Calculations on interstitial Mo (Mo<sub>i</sub>) in ordered Ga<sub>0.5</sub>Al<sub>0.5</sub>Sb (space group P-4m2) (an ordered alloy, with the pure elements as reservoirs) with r2SCAN+rVV10 with HSE06 band edges (remark: a lower state may be missing; not checked against measurements) yield a formation energy with Fermi level in mid gap of 2.96 eV and a most stable charge with Fermi level in mid gap of 0.00 e. Calculations on one impact of a neutral 25 eV Ar atom on GaN(0001), with three Cl for every four top Ga atoms (incident along the normal, aimed at a point 0.1 Å from the middle of the widest gap between the top atoms, on a line that passes 0.89 Å from Ga 0.1 Å below the top and 0.96 Å from N 0.7 Å below the top, slab at 0 K) with r2SCAN molecular dynamics (remark: one trajectory, not a mean) yield a kinetic energy of the atoms that stay (at the run's end, after 312 fs) of 7.15 eV, a gain in potential energy (at the run's end, after 312 fs) of 10.99 eV and an energy carried off by the damping that stands for the surrounding solid (at the run's end, after 312 fs) of 4.66 eV. With DD-PBE0, we obtain for interstitial hydrogen in amorphous indium magnesium oxide (In:Mg = 5:1) (145-atom sample no. 4) (remark: a learned potential made the glass; not checked against measurements) a transition level below conduction band (+1/-1, between each charge's most stable site, counting only the hydride at -1) of -0.87 eV and a transition level below conduction band (+1/-1, between each charge's most stable site) of -0.46 eV. With rev-vdW-DF2//r2SCAN+rVV10, we obtain for the reaction Hf(acac)2* + F* + Hacac(g) → Hf(acac)3* + HF(g) at a top Hf atom (originally bonded to 6 F) on HfF<sub>4</sub>(-111) slab (1.78 nm² cell) (remark: not checked against measurements; a state may be metastable) a reaction energy of the ligand's uptake of 0.69 eV. Calculations on a Si atom (bonded to 3 O at 1.59 to 1.91 Å and 1 C at 1.87 Å; 2.7 Å from the defect's centre; 0.7 Å into the amorphous SiO2 from the interface) at an O vacancy (charge +2; 0.3 Å into the amorphous SiO2 from the interface) in a stack of SiO2 on 4H-SiC(1-100) with HSE06 hybrid DFT (remark: one small model of the interface) yield an intrinsic-atomic-orbital (IAO) charge of Si (ground state) of 1.62 e. With HSE06 on r2SCAN geometries, we obtain for a hydroxyl's H at interstitial H (charge +1) in amorphous In-Ga-Zn oxide (In:Ga:Zn = 2:1:1) (remark: such values missed their lab check, which had only other elements; a learned potential made the glass; some sites aren't minima in HSE06; some sites include a lasting rearrangement of the glass) a size of the quadrupole coupling C_Q of ²H (mean over 33 sites) of 0.234 MHz, a size of the quadrupole coupling C_Q of ²H (lowest of 33 sites) of 0.142 MHz, a size of the quadrupole coupling C_Q of ²H (highest of 33 sites) of 0.301 MHz, a scatter (1σ) of the size of the quadrupole coupling C_Q of ²H (over 33 sites) of 0.048 MHz, a size of the quadrupole coupling C_Q of ²H (mean over the 7 sites where its O is bonded to 2 In and 1 Zn) of 0.235 MHz and a size of the quadrupole coupling C_Q of ²H (mean over the 8 sites where its O is bonded to 3 In) of 0.258 MHz. Calculations on a freestanding (112)-oriented tetragonal HfO<sub>2</sub> (P42/nmc) thin film with a thickness of 8 cation layers (indexed on a 3.6 × 3.6 × 5.2 Å cell, with 3 HCl taken up on each face per 36 Å² cell) with r2SCAN+rVV10 (remark: not checked against measurements; it may have no barrier to the lower form; sensitive to the arrangement of H; only metastable) yield a mean bond length of Cl bound to 1 cation (at the face with the higher vacuum level) of 2.60 Å, a mean Bader charge of Cl bound to 1 cation (at the face with the higher vacuum level) of -0.67 e, a mean bond length of Cl bound to 3 cations (at the face with the higher vacuum level) of 2.70 Å, a mean Bader charge of Cl bound to 3 cations (at the face with the higher vacuum level) of -0.68 e, a mean bond length of O bound to 3 cations (at the face with the higher vacuum level) of 2.06 Å and a mean Bader charge of O bound to 3 cations (at the face with the higher vacuum level) of -1.28 e. With ωB97M-V//r2SCAN+rVV10, we obtain for the ligand transfer F* + SiCl2(CH3)2 → Cl* + SiFCl(CH3)2, which hands Cl to a top Hf atom (originally bonded to 6 F) on amorphous form of HfOF<sub>2</sub> (1.39 nm² cell) (remark: r2SCAN+rVV10 missed its lab check on barriers; one site of one small amorphous model; the barrier may be largely the molecule's release from another site) an activation barrier (from the adsorbed state) of 0.99 eV, a transition-state energy (relative to the separated reactants) of 0.09 eV and a reverse barrier (from the adsorbed products) of 0.88 eV. With r2SCAN+rVV10, we obtain for the etch step (*Ge)3GeH + CF3(g) → (*Ge)3Ge• + CHF3(g) (CF3• taking H) on (111) surface of germanium with every outermost atom terminated by a single hydrogen atom (1.25 nm² cell) (remark: its k-points omit Γ, so the gap may be too wide) a highest occupied level of the slab (before the step, relative to vacuum) of -4.69 eV, a lowest unoccupied level of the slab (before the step, relative to vacuum) of -3.20 eV, a highest occupied level of the slab (after the step, with any gaseous product gone, relative to vacuum) of -4.70 eV and a lowest unoccupied level of the slab (after the step, with any gaseous product gone, relative to vacuum) of -4.14 eV. Calculations on IrO(MeCp) adsorbed on Ir(100) with rev-vdW-DF2 (remark: an adsorbate's ring lies on the surface, and has nearly left its metal) yield a net Bader charge on the adsorbate of -0.20 e, a work function change on adsorption (one adsorbate per 1.19 nm²) of -0.60 eV and a highest harmonic wavenumber of the adsorbate of 3042 cm-1. Calculations on an N atom (in C9H24HfN3; bonded to 2 C and Hf; accepting an H bond from O; one of 3 alike) of the adsorbed product of the step O-H* + Hf(NEtMe)4 → O-Hf(NEtMe)3* + HNEtMe on hydroxylated h-La<sub>2</sub>O<sub>3</sub>(0001) with 10.0 OH nm⁻² (coverage 0.83 per nm²) with HSE06 ΔSCF on r2SCAN+rVV10 geometries (remark: its lab check passed, but had no case like this; one of several forms of this termination; the surface is metastable, as it has a lower form; the product may have lower forms; a little less sure, as it converged slowly) yield a core-level N 1s binding energy (from the vacuum level of the adsorbate-free surface, calibrated to one measured line) of 401.29 eV. Calculations on Ni on the W site at the (112)[1-10] symmetric tilt grain boundary in C11b WSi<sub>2</sub> (substituting on the most open W site, one solute atom per 0.82 nm²) with r2SCAN meta-GGA (remark: not checked against measurements) yield a segregation energy from a substitutional site in bulk WSi2 (negative if bound) of -0.05 eV. With LC-ωPBE-D3(BJ)/SMD//B3LYP-D4, we obtain for Hf-O bond scission in Hf(OSiH<sub>3</sub>)<sub>2</sub>(OH)-OSiH<sub>3</sub> (Hf silicate cluster model) by aqueous HF in the presence of H<sub>3</sub>O⁺ (3 further explicit waters, etchant at 1 mol/L, its parts already together, a path on which the metal first binds the new group) (remark: this method missed its lab check; in ωB97M-V/SMD it lies below a neighboring minimum, so is no barrier from that side; includes the metal's uptake of water; the metal may hold too few waters; forms with a further bridge, which can be much lower, were left out) a Gibbs energy of the second transition state relative to the separated reactants (H transfer, 25 °C) of -95.3 kJ/mol. Calculations on substitutional Ir on the Si site (Ir<sub>Si</sub>) in 4H-SiC (4H polytype, charge -1, spin 1, on the hexagonal site of Si, about Cs symmetry, nucleus: Si with 4 C at 1.85 to 1.90 Å, 3.08 Å from the atom with the most spin, mean of 2 alike) with DD-PBE0 on HSE06 geometries (remark: the ground state is unsure; the isotropic part lacks core polarization) yield an isotropic ²⁹Si hyperfine coupling a of -10.7 MHz and an axial ²⁹Si hyperfine coupling b (A∥ = a + 2b) of -0.45 MHz. With r2SCAN+rVV10, we obtain for ferroelectric t-PbTiO<sub>3</sub>(001) (P4mm) between (001)-oriented rhodium plates with no voltage across them (16 cation planes thick, ending in TiO2 below and PbO above, fcc Rh strained to fit the film, abrupt single-domain model, polarized away from the top interface, planes counted from the interface that the polarization points away from) (remark: not checked against measurements) a density of states at the Fermi level in cation plane 1 of 0.18 per eV per cation, a density of states at the Fermi level in cation plane 2 of 0.052 per eV per cation, a density of states at the Fermi level in cation plane 3 of 0.011 per eV per cation, a density of states at the Fermi level in cation plane 4 of 0.0028 per eV per cation, a density of states at the Fermi level in cation plane 5 of 0.00078 per eV per cation and a density of states at the Fermi level in cation plane 6 of 0.00021 per eV per cation. With ωB97X-D3(BJ), we obtain for the gas-phase silylation reaction HfI<sub>4</sub> + SiH<sub>2</sub>Cl<sub>2</sub> → Hf(SiHCl<sub>2</sub>)I<sub>3</sub> + HI (remark: an atom bridges the metal and another atom in the product) a Hf-Si distance (new bond in the first product) of 2.64 Å, a Hf-Si Mayer bond order (new bond in the first product) of 0.80 and a Hirshfeld charge on the Hf in the first product of 0.35 e.